Relaxed structures from a DFT study of GaEt3 adsorbed on Si(111), with one Cl on each top Si atom

They can include metastable forms and reference structures, such as a clean host or a free molecule. Learned potentials proposed many of the starting structures, and made any amorphous part.

A slab (C6Cl9GaH24Si54), relaxed in r2SCAN+rVV10 with the first 27 atoms held:
94
Lattice="11.531 0 0 -5.7655 9.9862 0 0 0 32" pbc="T T F"
H 1.921 1.11 5
H 5.765 1.11 5
H 9.609 1.11 5
H 0 4.439 5
H 3.843 4.439 5
H 7.687 4.439 5
H -1.922 7.767 5
H 1.921 7.767 5
H 5.765 7.767 5
Si 1.922 1.11 6.495
Si 5.766 1.11 6.495
Si 9.609 1.11 6.495
Si 0 4.438 6.495
Si 3.844 4.438 6.495
Si 7.687 4.438 6.495
Si -1.922 7.767 6.495
Si 1.922 7.767 6.495
Si 5.766 7.767 6.495
Si 0 0 7.28
Si 3.844 0 7.28
Si 7.687 0 7.28
Si -1.922 3.329 7.28
Si 1.922 3.329 7.28
Si 5.766 3.329 7.28
Si -3.844 6.657 7.28
Si 0 6.657 7.28
Si 3.844 6.657 7.28
Si -0.001 0 9.628
Si 3.844 -0.001 9.628
Si 7.689 0 9.629
Si -1.921 3.328 9.629
Si 1.921 3.329 9.629
Si 5.767 3.329 9.629
Si -3.843 6.655 9.629
Si 0 6.655 9.628
Si 3.844 6.657 9.63
Si 0 2.219 10.417
Si 3.845 2.219 10.412
Si 7.689 2.219 10.418
Si -1.921 5.546 10.417
Si 1.923 5.547 10.418
Si 5.766 5.547 10.418
Si -3.844 8.875 10.411
Si 0.002 8.874 10.411
Si 3.845 8.876 10.417
Si -0.002 2.219 12.774
Si 3.845 2.22 12.765
Si 7.69 2.22 12.774
Si -1.921 5.544 12.773
Si 1.922 5.546 12.774
Si 5.766 5.546 12.774
Si -3.846 8.874 12.764
Si 0.004 8.874 12.764
Si 3.845 8.876 12.773
Si 1.925 1.107 13.529
Si 5.766 1.106 13.53
Si 9.61 1.107 13.549
Si 0.002 4.437 13.549
Si 3.844 4.436 13.545
Si 7.688 4.438 13.549
Si -1.921 7.767 13.527
Si 1.924 7.766 13.544
Si 5.767 7.764 13.544
Cl 1.934 1.111 15.593
Cl 5.766 1.094 15.594
Cl 9.608 1.104 15.611
Cl 0.007 4.434 15.611
Cl 3.842 4.428 15.607
Cl 7.689 4.443 15.611
Cl -1.929 7.772 15.591
Cl 1.924 7.771 15.606
Cl 5.773 7.762 15.606
H 4.004 2.28 17.663
H 0.009 8.63 17.662
H -4.014 8.944 17.654
H 6.845 0.898 18.242
H -2.597 6.882 18.217
H 1.526 2.056 18.276
C 3.676 1.923 18.646
C -3.535 8.813 18.632
C -0.125 9.105 18.641
Ga -1.914 9.942 18.625
H 7.298 6.747 18.849
C 6.809 0.058 18.94
H 2.224 3.545 18.902
C -3.307 7.328 18.917
H 2.011 9.535 18.879
C 2.277 2.453 18.963
H 4.411 2.325 19.351
H -0.145 8.273 19.355
H -4.244 9.241 19.35
H 6.734 0.486 19.942
H -2.901 7.17 19.919
H 1.96 2.171 19.97

A slab (C6Cl9GaH24Si54), relaxed in r2SCAN+rVV10 with the first 27 atoms held:
94
Lattice="11.531 0 0 -5.7655 9.9862 0 0 0 32" pbc="T T F"
H 1.921 1.11 5
H 5.765 1.11 5
H 9.609 1.11 5
H 0 4.439 5
H 3.843 4.439 5
H 7.687 4.439 5
H -1.922 7.767 5
H 1.921 7.767 5
H 5.765 7.767 5
Si 1.922 1.11 6.495
Si 5.766 1.11 6.495
Si 9.609 1.11 6.495
Si 0 4.438 6.495
Si 3.844 4.438 6.495
Si 7.687 4.438 6.495
Si -1.922 7.767 6.495
Si 1.922 7.767 6.495
Si 5.766 7.767 6.495
Si 0 0 7.28
Si 3.844 0 7.28
Si 7.687 0 7.28
Si -1.922 3.329 7.28
Si 1.922 3.329 7.28
Si 5.766 3.329 7.28
Si -3.844 6.657 7.28
Si 0 6.657 7.28
Si 3.844 6.657 7.28
Si 0.002 0.001 9.628
Si 3.842 0.001 9.627
Si 7.689 0.001 9.627
Si -1.92 3.326 9.628
Si 1.922 3.328 9.628
Si 5.767 3.329 9.63
Si -3.843 6.657 9.629
Si 0.001 6.655 9.627
Si 3.845 6.656 9.629
Si 0.003 2.219 10.419
Si 3.845 2.22 10.416
Si 7.69 2.219 10.417
Si -1.921 5.545 10.412
Si 1.924 5.546 10.414
Si 5.767 5.547 10.419
Si -3.843 8.876 10.416
Si 0 8.876 10.405
Si 3.846 8.876 10.412
Si 0.005 2.219 12.777
Si 3.844 2.22 12.771
Si 7.692 2.219 12.773
Si -1.92 5.542 12.766
Si 1.923 5.545 12.769
Si 5.768 5.547 12.776
Si -3.845 8.876 12.772
Si -0.001 8.878 12.756
Si 3.848 8.877 12.766
Si 1.927 1.107 13.548
Si 5.768 1.107 13.532
Si 9.614 1.108 13.544
Si 0.002 4.439 13.546
Si 3.846 4.438 13.547
Si 7.691 4.437 13.547
Si -1.919 7.763 13.524
Si 1.921 7.769 13.519
Si 5.766 7.766 13.547
Cl 1.94 1.102 15.61
Cl 5.762 1.095 15.596
Cl 9.62 1.096 15.605
Cl 3.841 4.436 15.609
Cl 7.7 4.436 15.608
Cl -0.002 4.452 15.608
Cl -1.906 7.753 15.587
Cl 1.912 7.778 15.584
Cl 5.759 7.772 15.608
H 7.773 0.323 17.727
H -1.856 9.638 17.677
H -1.643 6.208 17.94
H 0.9 6.341 17.9
H 3.366 8.156 17.945
H 5.225 1.721 18.401
Ga 0.288 8.694 18.637
C 1.988 9.701 18.639
C 0.32 6.723 18.747
H 4.168 9.498 18.75
C -1.402 9.717 18.671
C -1.036 6.022 18.829
C 3.268 8.875 18.762
H -0.935 4.936 18.926
H 3.573 1.748 19.006
C 4.521 1.203 19.057
H -2.105 9.213 19.343
H 7.689 0.444 19.456
H 0.927 6.481 19.629
H -1.618 6.369 19.687
H 3.286 8.3 19.691
H 4.901 1.314 20.075

A slab (C6Cl9GaH24Si54), relaxed in r2SCAN+rVV10 with the first 27 atoms held:
94
Lattice="11.531 0 0 -5.7655 9.9862 0 0 0 32" pbc="T T F"
H 1.921 1.11 5
H 5.765 1.11 5
H 9.609 1.11 5
H 0 4.439 5
H 3.843 4.439 5
H 7.687 4.439 5
H -1.922 7.767 5
H 1.921 7.767 5
H 5.765 7.767 5
Si 1.922 1.11 6.495
Si 5.766 1.11 6.495
Si 9.609 1.11 6.495
Si 0 4.438 6.495
Si 3.844 4.438 6.495
Si 7.687 4.438 6.495
Si -1.922 7.767 6.495
Si 1.922 7.767 6.495
Si 5.766 7.767 6.495
Si 0 0 7.28
Si 3.844 0 7.28
Si 7.687 0 7.28
Si -1.922 3.329 7.28
Si 1.922 3.329 7.28
Si 5.766 3.329 7.28
Si -3.844 6.657 7.28
Si 0 6.657 7.28
Si 3.844 6.657 7.28
Si 0.001 0 9.63
Si -1.92 3.328 9.629
Si 1.923 3.328 9.629
Si 5.767 3.328 9.628
Si -3.84 6.658 9.628
Si 0.002 6.656 9.628
Si 3.844 6.658 9.628
Si -1.919 9.984 9.629
Si 1.922 9.984 9.628
Si 0.002 2.218 10.419
Si 3.846 2.217 10.413
Si 7.69 2.217 10.412
Si -1.918 5.546 10.416
Si 1.924 5.546 10.417
Si 5.768 5.549 10.408
Si -3.841 8.877 10.417
Si 0.002 8.873 10.419
Si 3.844 8.877 10.416
Si 0.003 2.219 12.777
Si 3.848 2.215 12.767
Si 7.69 2.215 12.766
Si -1.916 5.546 12.771
Si 1.925 5.545 12.773
Si 5.77 5.551 12.759
Si -3.838 8.878 12.773
Si 0.003 8.871 12.776
Si 3.843 8.877 12.772
Si 1.927 1.11 13.547
Si 5.77 1.105 13.54
Si 9.611 1.109 13.545
Si 3.854 4.436 13.527
Si 7.689 4.436 13.525
Si -1.92 7.763 13.549
Si 1.927 7.763 13.548
Si 5.769 7.769 13.534
Si 0.004 4.437 13.551
Cl 1.938 1.114 15.609
Cl 5.765 1.105 15.6
Cl 9.604 1.113 15.607
Cl 0.008 4.444 15.613
Cl 3.87 4.439 15.592
Cl 7.681 4.437 15.588
Cl -1.928 7.752 15.611
Cl 1.932 7.75 15.61
Cl 5.767 7.771 15.597
H 7.485 6.648 17.67
H 3.98 6.693 17.692
H 3.987 2.485 17.785
H 6.513 2.844 17.908
H 2.532 4.631 18.116
H 8.79 4.51 18.217
Ga 5.704 5.117 18.627
C 4.017 6.148 18.642
C 7.398 6.143 18.639
C 4.561 2.32 18.7
C 5.844 3.149 18.722
H 4.765 1.246 18.76
H 1.841 6.073 18.849
C -2.87 5.33 18.928
C 2.704 5.399 18.872
H -1.963 5.941 18.879
H 4.147 6.927 19.403
H 7.289 6.953 19.369
H 3.904 2.571 19.536
H 6.416 2.939 19.635
H 2.692 4.896 19.842
H 8.63 4.879 19.923
